| Formula | Symmetry | Theory | Mixing enthalpy with respect to Cm In5GaPSb5 and Cm In5GaPAs5 [meV per atom] |
|---|---|---|---|
| In5GaPSbAs4 | Cm, #8 | WC | 14.98 |